First-principles data

Within PBEsol on r2SCAN+rVV10 geometries, a free-standing (-111) slab of monoclinic (P21/c) Hf0.5Zr0.5O2 with 6 cation layers (Hf and Zr in alternate planes, with 2 H2O taken up on each face, doped with 2 La for Hf and 1 O vacancy per 44 Å² cell, dopants in the second cation layer at the face with the higher vacuum level before doping) (remark: the same calculation in r2SCAN+rVV10 missed its lab check) is found to have a La segregation energy with respect to the middle of the slab (negative values favour segregation) of -0.193 eV per La.